Task: estimate the LDA result for a thin film exposing the (110) face of LaSe (slab thickness of about 8 Å).
Answer: work function 2.80 eV